Relaxed structures from a DFT study of the gas-phase abstraction Co(acac)2 + Cl → Co(CH3C(O)CHC(CH2)O)(acac) + HCl; acac: acetylacetonate

They can include metastable forms and fragments. Learned potentials proposed many of the starting structures.

The reactants' complex (10 C, 1 Cl, 1 Co, 14 H and 4 O atoms, quintet), relaxed in ωB97X-D3(BJ):
30
pbc="F F F"
Co -0.394 -0.231 -0.59
C 0.292 3.936 -0.716
H 0.521 3.923 -1.793
H -0.3 4.829 -0.475
H 1.253 3.973 -0.18
C -0.42 2.658 -0.354
O 0.243 1.59 -0.606
C -1.694 2.697 0.217
H -2.163 3.668 0.377
C -2.376 1.538 0.645
C -3.727 1.658 1.304
H -4.464 1.113 0.693
H -4.048 2.701 1.422
H -3.69 1.165 2.287
O -1.923 0.362 0.528
C 3.28 -1.916 -1.973
H 3.925 -1.025 -1.932
H 2.919 -2.011 -3.009
H 3.861 -2.808 -1.703
C 2.092 -1.703 -1.069
O 1.412 -0.659 -1.293
C 1.809 -2.63 -0.044
H 2.466 -3.491 0.077
C 0.754 -2.464 0.856
C 0.552 -3.446 1.982
H -0.452 -3.888 1.891
H 0.584 -2.904 2.939
H 1.307 -4.243 1.983
O -0.096 -1.505 0.827
Cl -1.523 -0.891 -2.289
